First-principles data

Calculations on GaAl3P2As2 (P3m1) with PET-MAD-S 1.6 (machine-learned potential) yield a volume of 22 Å³ per atom.
Calculations on BaReF6 (barium rhenium fluoride) (No. 166) with PBEsol yield a volume of 15 Å³ per atom.
Calculations on intermetallic Ca2Cu3 (No. 164) with r2SCAN yield a volume of 24 Å³ per atom.
With N12, we obtain for Ba2Sr2O3 (barium strontium oxide) (No. 35) a volume of 28 Å³ per atom.